Computed values

At the r2SCAN+rVV10 level, the etch step (*N)SiF3 + HF(g) → *NH + SiF4(g) (HF breaking the last Si-N back bond, with a neighbouring group of the surface as the proton's relay; once the site has reacted with 2 HF) on a-Si3N4 surface model with 4.3 NH2 sites and 4.3 NH sites per nm² (initial d(Si-F) = 1.57, 1.58, 1.59 Å and d(Si-N) = 1.68 Å at the reacting Si, 1.68 Å bond broken, cell area 1.16 nm²) (remark: its edge-sharing tetrahedra may be unusually reactive; one patch of a glass that a learned potential made; one site of one small amorphous model; the reference surface relaxed to a lower form; the surface is metastable, as it has a lower form) shows a d(N–H), shorter of the two new bonds, product of 1.01 angstrom and an interatomic distance of the longer newly formed N-H bond in the product of 1.03 angstrom.